Simulation summary

DFT-r2SCAN gives SrMgAgAl2 [Imm2] a resistivity at 300 K of 14.7 μΩ cm.
DFT-r2SCAN gives tetragonal Hf3VCN2 [I4mm] a resistivity at 300 K of 87.1 μΩ cm.
DFT-r2SCAN predicts that hexagonal Sr-Pt-Ga compound SrPtGa [P6_3/mmc] has a resistivity at 300 K of 20.8 μΩ cm.
DFT-PBEsol gives orthorhombic iridium monoboride (IrB) [Pnma] a resistivity at 300 K of 11.5 μΩ cm.
DFT-r2SCAN gives orthorhombic ordered Sr0.5Ca0.5Au [Amm2] a resistivity at 300 K of 18.2 μΩ cm.
DFT-r2SCAN gives hexagonal tantalum niobium nitride (Ta2NbN3) [P6_3/mmc] a resistivity at 300 K of 23.5 μΩ cm.
DFT-PBEsol gives tetragonal Ca-Cu-Ag compound CaCu2Ag2 [I4/mmm] a resistivity at 300 K of 7.0 μΩ cm.
DFT-r2SCAN predicts that hexagonal rhodium (Rh) [P6_3/mmc] has a resistivity at 300 K of 8.0 μΩ cm. In experiments on Rh (fcc, Fm-3m), the resistivity is 4.51 μΩ cm (293 K).
DFT-r2SCAN gives PtRh3 [Cmmm] a resistivity at 300 K of 6.6 μΩ cm.
DFT-PBEsol gives orthorhombic lutetium zinc antimonide (Lu2ZnSb) [Amm2] a resistivity at 300 K of 35.9 μΩ cm.
DFT-r2SCAN predicts that tetragonal La-Ni-Al compound LaNiAl3 [I4mm] has a resistivity at 300 K of 23.1 μΩ cm.
DFT-PBEsol predicts that tetragonal Mg-Ni-Al compound MgNi2Al [P4/mmm] has a resistivity at 300 K of 6.3 μΩ cm.
DFT-r2SCAN gives trigonal hafnium tantalum niobium carbide (HfTaNbC3) [P3m1] a resistivity at 300 K of 24.7 μΩ cm.
DFT-PBEsol predicts that hexagonal Ba-Hf-Au-Ga compound BaHfAu2Ga2 [P-6m2] has a resistivity at 300 K of 59.4 μΩ cm.
DFT-r2SCAN gives rhombohedral tantalum vanadium germanide (Ta2V3Ge) [R-3m] a resistivity at 300 K of 72.7 μΩ cm.
DFT-r2SCAN gives monoclinic Ti-Ta-Nb-W compound TiTaNb2W4 [C2/m] a resistivity at 300 K of 17.3 μΩ cm.
DFT-PBEsol gives tetragonal Nb-Ta-Zn compound Nb6TaZn [I4/mmm] (remark: doubtful) a resistivity at 300 K of 69.1 μΩ cm.
DFT-PBEsol predicts that BaCaMg2In2 [P-3m1] has a resistivity at 300 K of 41.9 μΩ cm.
DFT-PBEsol predicts that La2RhGa [Amm2] has a resistivity at 300 K of 105.1 μΩ cm.
DFT-PBEsol predicts that tetragonal Ti-Ru-Pd-Ga compound TiRuPdGa [I-4m2] has a resistivity at 300 K of 20.9 μΩ cm.
DFT-r2SCAN predicts that HfNi6Al [P4/mmm] (on the lattice of HfNi6Sn) has a resistivity at 300 K of 23.9 μΩ cm.
DFT-PBEsol predicts that Pt [Fm-3m] (+0.5% biaxial strain in the (110) plane) has a resistivity at 300 K of 7.9 μΩ cm. Experiment gives unstrained Pt (Fm-3m) a resistivity of 10.6 μΩ cm (bulk).
DFT-PBEsol predicts that Pt2Au [I4/mmm] (on the lattice of Pt2Pd) has a resistivity at 300 K of 7.4 μΩ cm.
DFT-PBEsol predicts that tetragonal Sr-Y-Zn compound SrYZn [I4/mmm] (remark: doubtful) has a resistivity at 300 K of 233.8 μΩ cm.